Simulation summary

Within DFT-HSE06, V6SnSb (space group Pm-3) (remark: without LO-TO splitting) is found to have a highest zone-center phonon frequency of 279 cm⁻¹.
ordered PbSe0.5Te0.5 (space group P4/nmm) ((001) biaxial strain, ε = +1.6%) was studied in DFT-r2SCAN (remark: without LO-TO splitting), where its highest zone-center phonon frequency equals 125 cm⁻¹.